Simulation summary

Q: What does PBEsol on HSE06 geometries give for a hydrogen–aluminum defect pair (H_i–Al_Ti) in rutile TiO2 (P4_2/mnm) (charge -1, spin 1/2, about C1 symmetry, nucleus: Ti with 6 O at 1.87 to 2.05 Å, 2.89 Å from the atom with the most spin) (remark: not checked against measurements)?
A: The ⁴⁷Ti QCC is 16.9 MHz.

Task: estimate the r2SCAN meta-GGA result for VN (Fm-3m) ([111] tensile deformation with full transverse and shear relaxation) (remark: in r2SCAN the structure is unstable, or nearly so, even before it's strained).
Answer: separation of the vanadium–nitrogen neighbours most extended by the load at 12.5% applied tensile strain 2.088 Å, separation of the vanadium–nitrogen neighbours most extended by the load at 15% applied tensile strain 2.098 Å, separation of the vanadium–nitrogen neighbours most extended by the load at 17.5% applied tensile strain 2.110 Å, separation of the vanadium–nitrogen neighbours most extended by the load at 20% applied tensile strain 2.123 Å, separation of the vanadium–nitrogen neighbours most extended by the load at 22.5% applied tensile strain 2.137 Å and separation of the vanadium–nitrogen neighbours most extended by the load at 25% applied tensile strain 2.152 Å

Q: What does HSEsol give for a vacancy–zirconium defect pair (Vac_O–Zr_Y) in cubic Y2O3 (Ia-3) (lowest formation energy configuration for each q) (remark: the spin is unsure; not checked against measurements)?
A: The relaxation volume in charge state -1 with the Fermi level at the valence band maximum is 0.2 Å^3, the relaxation volume (charge state -1, electron reservoir at the CBM) is -4.1 Å^3, the min. slope of formation energy vs. (001) biaxial tensile strain across orientational variants of the defect, q = -1, E_F = VBM is -9 meV/%, the maximum dE_f/dε over defect orientations for biaxial tensile strain in the (001) plane, q = -1, E_F at the VBM is 5 meV/%, the strain sensitivity of the defect formation energy under [110] uniaxial tensile stress, signed minimum over orientations (q = -1, Fermi level at VBM) is -30 meV/% and the max ∂E_form/∂ε for [110] uniaxial stress, tension positive, maximum taken over orientations, charge state q = -1, ε_F = VBM is 34 meV/%.

Q: What does HSE06 on r²SCAN geometries give for In2O3 (Ia-3) with Sb on 3.12% of the In sites (9.5×10²⁰ cm⁻³) (periodic array of neutral dopants, site beside 6 O, at the undoped r2SCAN lattice, site symmetry -3, no spin-orbit coupling) (remark: not checked against measurements; another form is close in energy, and other methods may prefer it; the Fermi level is uncertain)?
A: The ε_F − ε_c is 1.779 eV.